Simulation summary

Compound & Symmetry & Case & Theory & Remark & Result \\
\hline
gray As & R3̄m & ε = -3% along [112̄0], all other strain components zero & HSE06+D3(BJ) & - & minimum optical phonon frequency ω_min at the Γ point (imaginary modes negative) 188.3 cm^-1 \\
RuYLa₂Ba & P4/mmm & - & DFT (PBEsol) & - & minimum optical phonon frequency ω_min at the Γ point (imaginary modes negative) 23.22 cm^-1 \\
ZrRuFeGe & F-43m & - & DFT (r2SCAN) & - & minimum optical phonon frequency ω_min at the Γ point (imaginary modes negative) 186.6 cm^-1 \\
Mg₃PI₃ & Pm & - & PET-MAD-S 1.6+D3(BJ) (machine-learned potential) & - & minimum optical phonon frequency ω_min at the Γ point (imaginary modes negative) 34.58 cm^-1 \\
Heusler AlIr₂Mn & - & - & AM05 & - & minimum optical phonon frequency ω_min at the Γ point (imaginary modes negative) 155.2 cm^-1 \\
LuNaSe₂ & R3̄m & - & hybrid DFT (HSE06) & - & minimum optical phonon frequency ω_min at the Γ point (imaginary modes negative) 108.4 cm^-1 \\
AlScSi₂O₇ & C2 & using the LuAlSi₂O₇ cell parameters & DFT (r2SCAN) & - & minimum optical phonon frequency ω_min at the Γ point (imaginary modes negative) 92.04 cm^-1; ⟨ε∞⟩ 3.208; polarization-averaged long-wavelength refractive index 1.791 \\
Mo₂SrBaO₈ & Pm & biaxial ε∥ = +1.6%, (100) plane & DFT (r2SCAN) & - & minimum optical phonon frequency ω_min at the Γ point (imaginary modes negative) 42.34 cm^-1 \\
Ni₂FeMn₃ & P4/mmm & biaxial ε∥ = -1.5%, (110) plane & DFT (PBEsol) & - & minimum optical phonon frequency ω_min at the Γ point (imaginary modes negative) 144.7 cm^-1 \\
IrRu₅CrTi & Amm2 & at 16 gigapascals & hybrid DFT (HSE06) & - & minimum optical phonon frequency ω_min at the Γ point (imaginary modes negative) 109.8 cm^-1 \\
Al2Te5 & Cc & on the lattice of In2Te5 & PET-OMat-S+D3(BJ) (machine-learned potential) & doubtful & minimum optical phonon frequency ω_min at the Γ point (imaginary modes negative) 19.04 cm^-1 \\
AuAgRb₂Te₂ & P6̄m2 & - & DFT (r2SCAN) & - & minimum optical phonon frequency ω_min at the Γ point (imaginary modes negative) 32.48 cm^-1 \\